Calculated properties

Compound	Space group	Method	Highest phonon frequency ω_max [1/cm]	Zone-center wavenumber νLO of the highest longitudinal mode [1/cm]	First moment of the normalized phonon density of states [1/cm]	TD derived from the average phonon frequency [K]	Largest gap in the vibrational density of states (VDOS) [1/cm]	Zero-point energy correction [meV atom⁻¹]
Li3GdB2O6	No. 14	DFT-r2SCAN	1413	1413	511	980	231	95.0